First-principles data

Q: What does ωB97M-V//r2SCAN+rVV10 give for SiCl4 adsorbed on bare GaP(110) (coverage 0.80 per nm², reacted: split into SiCl3 (on P) and Cl (on Ga), 1 Si-Cl bond opened) (remark: the same calculation in r2SCAN+rVV10 missed its lab check; other products may be lower)?
A: The reactive adsorption energy from the gas (negative if exothermic) is -1.54 eV.